Simulation summary

compound & symmetry & system & theory & ΔE$_{sub}$ [eV] \\
\hline
hexagonal dinickel germanide (Ni$_{2}$Ge) & P6$_{3}$/mmc, no. 194 & Pd-on-Ni substitution (11-fold site), 1/24 substitution & r²SCAN & 0.29 \\